Simulation summary

ZnNiCo (space group P3̄m1) was studied in r2SCAN, where its volume equals 11.5 Å³/atom.